DFT results

At the DFT (r2SCAN) level, TlAlP4O12 [C2/m] shows a volume of 14.3 Å³ per atom.